Crystal; Space group; measured; Functional; Result
Na2O2; No. 71; -; DFT-HSE06; computed direct band gap 4.25 eV
Li2MgS2; No. 31; -; DFT-HSE06; "computed direct band gap 4.53 eV; crystallographic density Dx 1.82 g/cm^3"
chalcopyrite ZnSiAs2; -; smallest direct gap 2.13 eV (chalcopyrite, 300 K, A transition, pseudodirect material), density 4.7 g/cm³ (chalcopyrite); DFT-HSE06; "computed direct band gap 1.78 eV; crystallographic density Dx 4.66 g/cm^3; decomposition energy ΔEd (compound minus competing phases) -101 meV atom⁻¹"
Hf5Sn2Te4S8; C2/m; -; DFT-HSE06; computed direct band gap 0.53 eV